| Compound | Space group | Case | Functional | Remark | Result | measured |
|---|---|---|---|---|---|---|
| Ge3C | P-4m2 | - | GFN1-xTB (tight binding) | without LO-TO splitting | maximum zone-center phonon frequency (no LO-TO splitting) 442 cm⁻¹ | - |
| ScNbSi2 | Amm2 | - | PET-OMat-S (machine-learned potential) | - | lowest optical phonon frequency at Γ (imaginary shown as negative) 90.66 cm⁻¹ | - |
| AlGa3P4 | P-43m | +2.4% biaxial strain in the (001) plane | DFT (PBEsol) | - | calculated density 3.613 g cm⁻³; mean nearest-neighbour (NN) spacing 2.377 Å; minimum first-shell coordination distance d_min of P 2.376 Å; maximum first-shell P–neighbour separation r_max 2.380 Å; lattice strain perpendicular to the (001) planes -2.282 % | - |
| HgCdSTe | R3m | +1.5% biaxial strain in the (10-10) plane | Stillinger-Weber (force field) | - | volume 29 Å³/atom | - |
| InGaPSb | Pmm2 | - | DFT (PBEsol) | - | arithmetic mean of the Voigt and Reuss shear moduli 30.18 GPa; Hill Young's modulus EH 77.10 GPa | - |
| GaAl3P2As2 | Pm | +2.4% uniaxial strain along [001], other dimensions held | DFT (PBEsol) | doubtful | ε(0) 12 | - |
| In2TeS | Ima2 | +1.2% biaxial strain in the (001) plane | DFT (PBEsol) | - | calculated energy band gap 0.0 eV | - |
| CoNi3CuAl5 | P4mm | - | revTPSS | - | density of electronic states g(E) within roughly 0.2 eV on either side of the Fermi level 0.382 states/eV per atom; spin polarization around the Fermi energy 4.59 %; largest atomic spin magnetic moment 0.536 μ_B | - |
| Ge3Si | R-3m | +1% biaxial strain in the (0001) plane | GFN1-xTB (tight binding) | - | volume 24 Å³/atom | - |
| Re3Co3Pt2 | P-6m2 | - | DFT-LDA | - | total magnetic moment per atom 0.3 μB/atom | - |
| titanium(IV) oxide-B | - | +2.4% biaxial strain in the (010) plane | optB88-vdW | doubtful | harmonic average of the effective mass of holes over crystal directions 2.774 m0 | unstrained TiO2 (anatase, I41/amd): hole mass 0.8 m_e |
| SnScSbSe4 | - | two-dimensional structure | WC | doubtful | electron affinity 4.2 eV | - |
| HfVRe | Imma | - | optB88-vdW | doubtful: it includes the strain energy of another functional's geometry | formation energy per atom -0.4 eV per atom | - |
| Mn2FeCo | Pmmm | - | DFT-LDA | without LO-TO splitting | maximum zone-center phonon frequency (no LO-TO splitting) 339 cm⁻¹ | - |
| KLaZr2O6 | Pmm2 | on the lattice of KLaTi2O6 | DFT (PBE) | - | ε(0) 34 | - |
| HfSnSi2O8 | P3 | - | HSE06@PBE | - | calculated lowest direct bandgap 5.162 eV | - |